DFT results

[HSEsol] ordered Hf0.5Ti0.5O2 in P2_1/m, no. 11: calculated bandgap = 5.1 eV; vs lab value: Hf0.5Ti0.5O2 (orthorhombic, Pbcn): optical gap 3.42 eV (film, annealed, indirect allowed transition, XPS Hf:Ti 0.38:0.62, optical absorption)
[DFT-r2SCAN] LiGa in Fd-3m, neutral Ga vacancy, 32-atom cell: DOS within ~0.4 eV of E_F = 0.150 states/eV per atom